compound	space group	case	theory	remark	result
trinickel silicide	No. 221	Bi(Si) center	PBEsol on r2SCAN geometries	not checked against measurements	solution energy of Bi relative to bulk Bi and bulk Si 3.35 eV
RuTi	No. 221	N(i) center, lowest-energy site, N coordinated by 2 Ru and 4 Ti, relative to gas-phase N2	PBEsol on rescaled r2SCAN geometries	not checked against measurements	dissolution energy neglecting zero-point vibrations -0.39 eV; zero-point-corrected dissolution energy (zero-point term from r²SCAN) -0.37 eV
cobalt disilicide	No. 225	Bi(Si) center, chemical-potential range limited by precipitation of the pure elements or by vacancies forming spontaneously, without other compounds as competing phases	DFT (r2SCAN)	not checked against measurements	Bi impurity formation energy in the Co-rich limit, referenced to bulk Bi 2.85 eV; Bi impurity formation energy in the Si-rich limit, referenced to bulk Bi 3.46 eV
aluminum	No. 225	Ar(i) center, most stable, Ar replaces an Al atom and kicks it out, 15 Al around Ar, host Al displaced off lattice sites, Ar chemical potential from the Ar gas phase	r2SCAN+rVV10 on rescaled r2SCAN geometries	not checked against measurements; the small cell strains the interstitial, raising its energy	dissolution energy neglecting zero-point vibrations 8.29 eV; zero-point-corrected dissolution energy (zero-point term from r²SCAN) 8.32 eV
iridium monosilicide	No. 62	Os(Si) center, chemical-potential range limited by precipitation of the pure elements or by vacancies forming spontaneously, without other compounds as competing phases	DFT (r2SCAN)	not checked against measurements	Os impurity formation energy in the Ir-rich limit, referenced to bulk Os 2.46 eV; Os impurity formation energy in the Si-rich limit, referenced to bulk Os 3.92 eV
titanium diboride	No. 191	Cr(i) center	RPBE on r2SCAN geometries	not checked against measurements; may not be converged with the cell's size	heat of solution of Cr from bulk chromium 9.17 eV
additional zinc atom in the amorphous Ru50Zr50 matrix	-	starting positions at the largest voids, after relaxation, mean over sites	PBEsol on r2SCAN geometries	not checked against measurements; a learned potential made the glass	incorporation energy with respect to bulk Zn -0.15 eV; transition-state solution energy for the easiest hop, relative to bulk zinc 0.67 eV
additional silver atom in the amorphous W64B20N16 matrix	-	starting positions at the largest voids, after relaxation, mean over sites	PBEsol on r2SCAN geometries	not checked against measurements; a learned potential made the glass; the glass settled further at some sites	incorporation energy with respect to bulk Ag 1.79 eV
tantalum nitride	No. 189	Co(Ta) center, most favorable crystallographically distinct site, rich conditions limited only by the pure elements or spontaneous vacancies, no other intermetallics or compounds included	RPBE on r2SCAN geometries	not checked against measurements; may not be converged with the cell's size	Co impurity formation energy in the Ta-rich limit, referenced to bulk Co 2.85 eV; Co impurity formation energy in the N-rich limit, referenced to bulk Co 0.88 eV
TaB2	P6/mmm	Zr on Ta's site	optB86b-vdW on r2SCAN geometries	not checked against measurements	solution energy of Zr relative to bulk Zr and bulk Ta -1.27 eV
extra Fe atom in amorphous fluorosilicate glass (SiOF) with 7% F	-	net charge +1, Fermi energy at midgap, cell average over ground-state sites	DD-PBE0 on r2SCAN geometries	not checked against measurements; the glass is a bond-switching model	insertion energy relative to an isolated Fe atom -1.45 eV
ZrSi2	Cmcm	Ta on Zr's site	PBEsol on r2SCAN geometries	not checked against measurements	solution energy of Ta relative to bulk Ta and bulk Zr 1.28 eV
vitreous TiSi2O6	-	one CO molecule, most favorable site in one cell, center to nearest glass atom 3.06 Å before insertion, shortest contact after insertion 2.88 Å for C–O	PBE0-D3(BJ) on r2SCAN+rVV10 geometries	not checked against measurements; a learned potential made the glass	insertion energy (from the gas phase, negative when bound) -0.34 eV
hafnium carbide	No. 225	Ni(i) center	optB86b-vdW on r2SCAN geometries	not checked against measurements	heat of solution of Ni from bulk nickel 4.98 eV
additional indium atom in the amorphous TaC matrix	-	starting positions at the largest voids, after relaxation, mean over sites	RPBE on r2SCAN geometries	not checked against measurements; a learned potential made the glass; the glass settled further at some sites	incorporation energy with respect to bulk In 1.35 eV
divanadium nitride	No. 162	Y(V) center, chemical-potential range limited by precipitation of the pure elements or by vacancies forming spontaneously, without other compounds as competing phases	PBEsol on r2SCAN geometries	not checked against measurements	Y impurity formation energy in the V-rich limit, referenced to bulk Y 2.28 eV; Y impurity formation energy in the N-rich limit, referenced to bulk Y 0.60 eV